Simulation summary

* orthorhombic Ba<sub>3</sub>HfTi<sub>2</sub>O<sub>9</sub> (Pmm2, #25), vanadium at the titanium position, substituted fraction x = 1/4: PBE (remark: doubtful) largest local spin magnetic moment μ<sub>spin</sub> 0.868 μB
* monoclinic lutetium niobate (LuNbO<sub>4</sub>) (P2/c, #13): PBE lattice parameter a 5.048 angstrom, b lattice parameter 5.411 angstrom, c-axis lattice parameter 5.224 angstrom, mass density 7.758 g/cm^3, mean distance to the closest neighbouring atom 1.963 angstrom, β (conventional cell) 95.31 degrees
* TiMoTe<sub>4</sub>, ultrathin sheet: LDA electron work function 5.34 eV
* trigonal FeCo<sub>2</sub> (P-3m1, #164), (0001) slab, thickness t = 6.1 Å: PBE (remark: doubtful: it includes the strain energy of another functional's geometry) surface energy 2.19 J m⁻²
* orthorhombic ZrTa<sub>2</sub>C<sub>3</sub> (Pmmm, #47), V<sub>C</sub><sup>0</sup> (site 4 of 4), 24-atom supercell: r2SCAN density of states within about 0.4 eV of the Fermi energy 0.248 states/eV per atom
* monoclinic HfSnS<sub>4</sub> (C2/m, #12), ultrathin sheet, 2L: PBE+D3(BJ) cleavage energy E<sub>cl</sub> 0.36 J m⁻²
* Si3Ge2Sn (Imm2), (100) surface, 8.0 Å film, hydrogen-capped: r2SCAN E<sub>vac</sub> − E<sub>CBM</sub> 3.47 eV
* sulvanite-type Cu3TaS4 (P-43m): r2SCAN harmonic average of the effective mass of holes over crystal directions 0.821 m0